Computed values

## NaO₃ (010) surface (Imm2, orthorhombic), thickness t = 16.2 Å
HSE03 results
density of states within about 0.2 eV of the Fermi level: 0.257 states/eV per atom

## Y₂SrF₈ (P4/mmm, tetragonal), oxygen substituting for fluorine (O_F), 1-in-24 replacement
HSE results
lattice constant a: 5.397 Å
lattice constant c: 5.898 Å
mean distance from the doped site to its 8 nearest neighbours: 2.570 Å
change in volume per atom: 0.551 %

## TiHfMoNbO₈ (P2, monoclinic)
HSE results
largest spin moment on one atom: 2.494 μB

## InY₃O (P6₃/mmc, hexagonal), neutral oxygen monovacancy (V_O), pure-element reservoirs, 30-atom supercell
GGA-PBEsol results
defect formation energy: 6.17 eV

## TiCo2Al2 (R3m), Mn substituting for Co (next to 6 Al and 6 Co), 1 in 14
r²SCAN results
density of states within about 0.4 eV of the Fermi level: 0.805 states/eV per atom
spin polarisation near the Fermi level: -23.87 %
net spin moment of the cell: 15.61 μB
largest spin moment on one atom: 3.214 μB

## Ti₂Zr₂HfN₅ (010) surface (Immm, orthorhombic), thickness t = 8.9 Å
r²SCAN results
mean distance to the nearest neighbour: 2.138 Å
distance between the film's outermost nuclei: 6.851 Å
shortest distance between two atoms: 2.046 Å

## Cu₂BaTe₂ (Pnma, orthorhombic)
r²SCAN results
volume: 25.9 Å³ per atom

## BaTa2O6 (P4/mmm), neutral O vacancy (6-fold site), 36-atom cell, from the pure elements
r²SCAN results
defect formation energy: 6.19 eV

## Al₂W₃Zr₃C₄ (P3̄m1, trigonal), neutral aluminum antisite on the carbon site (Al_C) (site 1 of 2), pure-element reservoirs, 48-atom supercell
r²SCAN+rVV10 results
defect formation energy: 5.37 eV

## Mo₃S₃Br (R3̄, rhombohedral), neutral molybdenum monovacancy (V_Mo), pure-element reservoirs, 28-atom supercell
r²SCAN+D3(BJ) results
defect formation energy: 2.34 eV

## BiInK₂Br₆ (R3, rhombohedral), titanium substituting for bismuth (Ti_Bi), 1-in-4 replacement
DFT-LDA results
net spin moment of the cell: 1 μB
largest spin moment on one atom: 1.073 μB

## CrTl₂NaCl₆ (101̄0) surface (P3̄m1, trigonal), thickness t = 11.9 Å
r²SCAN results
theoretical band gap: 2.52 eV